Calculated properties

We ran MACE-MPA-0 (machine-learned potential) on V5Ge (P-62m) and found that its formation enthalpy is -0.03 eV per atom.

When YGaSn (P6/mmm) is calculated with r2SCAN, the optical reflectivity at a wavelength of 589 nm is 64.94 %, the real refractive index (589 nm) is 3.086, the extinction coefficient at 589 nm is 4.303, the real refractive index (193 nm) is 0.615 and the extinction coefficient at 193 nm is 2.379.

When Tl4SSe (C2/m) ((010) in-plane biaxial strain of -0.8%) is calculated with r2SCAN+rVV10, the DOS within ~0.2 eV of E_F is 0.064 states/eV per atom.

When Hf3Ta2SbN6 (P3m1) is calculated with MACE-MPA-0 (machine-learned potential), the volume per atom is 12.4 Å3/atom.